Calculated properties

* rhombohedral Sn₂Ge₂SSeTe₂ (R3m): PET-OMat-S (machine-learned potential) bulk modulus 29 GPa